DFT results

β-Si3N4(0001) with 6.0 NH2 and 6.0 NH per nm², reaction Ta-N-H* + BCl3 → Ta-N-BCl2* + HCl (next cycle's ligand exchange; following N-H* + TaCl5 → N-TaCl4* + HCl and then N-TaCl4* + NH3 → N-TaCl3(NH2)* + HCl and then N-TaCl3(NH2)* + NH3 → N-TaCl2(NH2)2* + HCl and then N-TaCl2(NH2)2* + NH3 → N-TaCl(NH2)3* + HCl and then N-TaCl(NH2)3* + NH3 → N-Ta(NH2)4* + HCl; the grafted Ta is bonded to one NH of the surface), 1.50 nm² cell / transition-state theory on rev-vdW-DF2//r2SCAN+rVV10 (remark: r2SCAN+rVV10 missed its lab check on barriers; the products lie above the transition state) / log10 of the first-order rate constant in s⁻¹ for barrier crossing from the adsorbed state at 100 °C: 1.2 / log10 of the first-order rate constant in s⁻¹ for barrier crossing from the adsorbed state at 200 °C: 3.6 / log10 of the first-order rate constant in s⁻¹ for barrier crossing from the adsorbed state at 300 °C: 5.2 / log10 of the first-order rate constant in s⁻¹ for barrier crossing from the adsorbed state at 400 °C: 6.3
hydroxylated α-quartz SiO$_2$(0001) with 9.7 geminal silanols per nm², etch step (*O)2Si(OH)2 + HF(g) + MeOH(g) → (*O)2SiF(OH) + CH3OH(g) + H2O(g) (HF replacing OH, with MeOH as the proton's relay), surface unit cell of 1.44 nm² / transition-state theory on r2SCAN+rVV10 (remark: this method missed its lab check on barriers; the products lie above the transition state) / log10 of the first-order rate constant in s⁻¹ for reaction of the adsorbed reactant at 25 °C: 0.9 / log10 of the first-order rate constant in s⁻¹ for reaction of the adsorbed reactant at 250 °C: 5.8 / log10 of the first-order rate constant in s⁻¹ for reaction of the adsorbed reactant at 600 °C: 8.4